Computed values

[r²SCAN+rVV10] Ni₂CaAs₂ (space group #139): rigidity modulus = 48 GPa, tensile modulus = 124 GPa
[r2SCAN] FeB-type CuY (space group #62): mean atomic volume = 21.5 Å³/atom
[r²SCAN+rVV10] Ce3SiS2 (space group Immm), (010) surface: E_surf = 0.86 J m⁻²
[r²SCAN+rVV10] Al₂Pd₂La (space group #129), (001) face: E_surf = 1.51 J m⁻²
[G0W0 from r²SCAN, before the exciton] Sn₂TiO₄ (space group #135): one-shot GW bandgap before subtracting the exciton binding energy = 2.47 eV
[r²SCAN+rVV10] CdSbO₃ (space group #146): mean atomic volume = 13.3 Å³/atom
[r²SCANh] Ba8Zn15BeO24 (space group Fmm2): calculated band-gap energy (incl. SOC) = 3.15 eV, theoretical density = 6.56 g/cm^3, energy above the convex hull of competing phases = 49 meV per atom
[r2SCAN] double perovskite CdSr₂TeO₆: bulk elastic modulus = 129 GPa
[HSEsol] Pb15ZnTe16 (space group R3m): theoretical density = 8.15 g/cm^3
[r2SCAN] Fe₆DyGe₆ (space group #63): enthalpy of formation = -0.22 eV/atom
[r2SCAN] CeAsO (space group #139), (100) face (remark: perhaps lowered by a distortion): E_surf = 0.70 J m⁻²
[r²SCAN+rVV10] Ga₂MgTe₄ (space group #164): mean atomic volume = 30.7 Å³/atom
[r²SCAN+rVV10] YNbB4 (space group P6/mmm): rigidity modulus = 224 GPa, tensile modulus = 506 GPa
[r²SCAN+rVV10] PdTcHf₂ (space group #225): theoretical density = 13.42 g/cm^3, energy above the convex hull of competing phases = 68 meV per atom, atomization energy per atom = 6.75 eV/atom, N(EF) = 0.70 per eV per atom
[G0W0 with spin-orbit coupling] In₂GeSe (space group #122): calculated bandgap = 0.32 eV
[r²SCAN+U+rVV10] TaTi₄O₈ (space group #12): rigidity modulus = 71 GPa, tensile modulus = 170 GPa
[r²SCAN+U ΔSCF, scaled to measurement] Ba2MgO3 (space group C2/c): energy of the first 4f→5d absorption band of Ce³⁺ = 3.04 eV, 5d-to-4f radiative transition energy of trivalent cerium = 2.35 eV
[r2SCAN] Heusler Ni₂LiGe, (111) face, nonmagnetic calculation: E_surf = 1.28 J m⁻²
[r²SCAN0] GaBi₁₁F₃₆ (space group #5): magnetic moment = 0.00 μB/atom
[r2SCAN] Rh₅VTi₂ (space group #55): mean atomic volume = 14.1 Å³/atom
[r2SCAN] MgHo₂Ge₂ (space group #127), (100) face (remark: on (100), nearest to Mg): CO₂ dissociation barrier relative to the adsorbed molecule at the r2SCAN level = 0.22 eV, final-state energy for CO₂ dissociation onto adjacent sites (r2SCAN) = -3.12 eV
[HSE06] Al₂C (space group #194): calculated minimum direct band gap = 1.16 eV
[r²SCAN+rVV10] CdAsP (space group #24): rigidity modulus = 26 GPa, tensile modulus = 66 GPa
[r2SCAN] Rh₃Ti₄ (space group #148): mean atomic volume = 14.8 Å³/atom
[r2SCAN] SnAl₅Ca₅ (space group #187): mean atomic volume = 25.3 Å³/atom
[PET-MAD, on structures that it relaxed and DFT didn't] Li2ZnSnO4 (space group I-4m2), (100) surface (remark: on (100), N next to Sn, H to O and Sn): NH₃ dissociation barrier from the adsorbed state, with energies and relaxed structures from a machine-learned interatomic potential = 0.60 eV, transition-state energy for NH₃ dissociation (MLIP energies and geometries) = -0.286 eV
[optB86b-vdW] NbTe3 (space group Cmcm): enthalpy of formation = -0.38 eV/atom
[HSE06] Sm3AgSiS7 (space group P63) (remark: 4f levels left out): calculated minimum direct band gap = 2.82 eV
[r²SCAN+rVV10] Au₈NiCs₈I₁₅Br₈ (space group #1) (remark: the magnetic order is undecided): magnetic moment = 0.04 μB/atom
[r²SCAN+U] Ni-diopside (NiCaSi₂O₆): calculated minimum direct band gap = 4.77 eV
[optB86b-vdW] N₈O₁₆NbSb₇F₄₈ (space group #71): mean atomic volume = 13.7 Å³/atom
[r²SCAN+U ΔSCF, scaled to measurement] NaBa3TaO6 (space group R-3c): est. first 4f-to-5d transition energy of Ce(III) in absorption = 3.08 eV